DFT results

Within a calculation of effective masses (r²SCAN on HSE06's structure, without spin-orbit coupling), Rb4ZnSbCl3 in Pmn21 is found to have a mean m* of the heavier charge carrier (r²SCAN) of 0.29 m0.